Computed values

r2SCAN gives CrMnInC (space group P-3m1) a nearest-neighbour bond length d(Mn–C) of 2.02 Å, a nearest-neighbour bond length d(Cr–C) of 2.03 Å and a nearest-neighbour bond length d(Mn–In) of 2.89 Å.

r2SCAN predicts that Hf3N (space group R-3c) has an electron occupation of the 5d subshell per hafnium atom of 2.8, a hafnium 5d band centre (filled states only, Fermi level at zero) of -1.87 eV, an electron occupation of the 2p subshell per nitrogen atom of 4.1 and a nitrogen 2p band centre (filled states only, Fermi level at zero) of -5.06 eV.

r2SCAN predicts that Sc3RhIn2GaGe2 (space group Amm2) has an ε′(633 nm) of 11 and an imaginary relative permittivity (2nk) at 633 nm of 19.

r2SCAN shifted to the HSE06 gap gives Tl2TiF6 (space group P-3m1) an ordinary refractive index at 589 nm of 1.84 and a n_c(589 nm) of 1.81.

r2SCAN gives Sr5Sn2 (space group Ibam) a density of states at the Fermi level of 0.12 per eV per atom.

r2SCAN + SOC predicts that Cs4B9S9 (space group P-1) has a magnitude of the valence-band spin splitting of 0.00 meV, a linear spin-splitting coefficient for holes of 0.00 eV Å, a magnitude of the conduction-band spin splitting of 0.00 meV and a conduction-band spin-splitting coefficient α of 0.00 eV Å.

r2SCAN gives LaTiPt2Al (space group I-4m2) a mean La Bader volume of 21.3 Å^3, a mean Ti Bader volume of 11.0 Å^3, a mean Pt Bader volume of 30.1 Å^3 and a mean Al Bader volume of 8.0 Å^3.

r2SCAN+U shifted to the HSE06 gap predicts that CrTiGeO6 (space group P42nm) has an ordinary refractive index at 589 nm of 3.02 and a n_c(589 nm) of 3.15.

r2SCAN gives LaYPd4Ga2 (space group Pmc21) an electric field gradient (EFG) V_zz at lanthanum nuclei of -5.76 ×10²¹ V/m², an asymmetry parameter η of the La EFG tensor of 0.19, a magnitude of the La quadrupole coupling constant of 28.7 MHz, a highest La NQR frequency of 6.13 MHz, an electric field gradient (EFG) V_zz at yttrium nuclei of -4.23 ×10²¹ V/m² and an asymmetry parameter η of the Y EFG tensor of 0.61.

r2SCAN+U predicts that NiAsO4·H2O (space group C2/c) has an E_f of -1.17 eV atom⁻¹.

r2SCAN gives Ag3Zn12Al (space group P4/mmm) a Fermi-level DOS projected onto Ag 4d orbitals (per eV per Ag atom) of 0.056, a Fermi-level DOS projected onto Zn 3d orbitals (per eV per Zn atom) of 0.009 and a Fermi-level DOS projected onto Al 3p orbitals (per eV per Al atom) of 0.31.

r2SCAN gives Sc4BiAs2 (space group Cmcm) an ε′(633 nm) of 12 and an imaginary relative permittivity (2nk) at 633 nm of 12.